1. SrAg<sub>2</sub>GeS<sub>3</sub>Se [P1], S-site Te (site 3 of 3), sublattice concentration 1/12: GGA-PBEsol substitution energy 0.94 eV
2. Sn<sub>4</sub>Ge<sub>6</sub>S<sub>2</sub>Te<sub>5</sub>Se<sub>3</sub> [Pm]: MVS (remark: doubtful: so small a gap may close between the k-points) onset of strong absorption (10 per μm) 0.874 eV, reflectance at 589 nm 60.43 %, refractive index at 589 nm 4.910, extinction coefficient at 589 nm 3.835, refractive index at 193 nm 1.331, extinction coefficient at 193 nm 2.052
3. Hf4Cu3AgGe8 [I-42m]: GAM (remark: doubtful: it includes the strain energy of another functional's geometry) energy of formation -0.27 eV per atom
4. Ge<sub>3</sub>SiC [Cm], C-site P (next to 3 Ge and 1 Si), sublattice concentration 1/6: PET-OMat-S (machine-learned potential) substitution energy -1.46 eV
5. TaNb<sub>2</sub>Mo<sub>2</sub>W<sub>6</sub> [Cm]: MACE-MPA-0 (machine-learned potential) energy of formation -0.08 eV per atom
6. La<sub>2</sub>Ni<sub>2</sub>Ga [C2/c]: EV93 density of states within about 0.2 eV of the Fermi level 0.718 states/eV per atom
7. beryllium telluride [F-43m], Be-site Cr, sublattice concentration 1/27: GGA-PBEsol net spin moment of the cell 4 μB, largest spin moment on one atom 3.529 μB
8. La<sub>2</sub>SnSe<sub>5</sub> [Pbam]: MACE-MPA-0 (machine-learned potential) volume 25.9 Å³ per atom
9. Bi<sub>4</sub>MoWO<sub>12</sub> [C2]: HSEsol (remark: doubtful: it includes the strain energy of another functional's geometry) energy of mixing from Bi2WO6 and Bi2MoO6 in the Aea2 structure 1.897 meV/atom
10. Cd<sub>4</sub>SnS<sub>4</sub>Se [R3m], (11-20) surface plane, 5.8 Å thick film: DFT-LDA (remark: doubtful: the cell's symmetry or starting geometry may have kept it from a lower structure) work function 4.95 eV
11. Pb<sub>3</sub>Sn<sub>2</sub>HgTe<sub>6</sub> [Pm], Pb-site Al (site 2 of 3), sublattice concentration 1/6: MACE-MPA-0 (machine-learned potential) substitution energy 0.29 eV
12. Sr<sub>3</sub>InO [P6<sub>3</sub>/mmc], (11-20) surface plane, 10.9 Å thick film: MACE-MPA-0 (machine-learned potential) surface energy 0.58 J/m²